formula; symmetry; system; functional; remark; isotropic ¹¹B hyperfine coupling a [MHz]; axial ¹¹B hyperfine coupling b (A∥ = a + 2b) [MHz]
BN; F-43m; C replacing B paired with C replacing B (C_B–C_B), charge +1, spin 1/2, about Cs symmetry, nucleus: B with 4 N at 1.54 to 1.60 Å, 2.55 Å from the atom with the most spin, mean of 2 alike; DFT-HSE06; in a test radical the isotropic part was over 25% off the all-electron value; 5.12; 1.21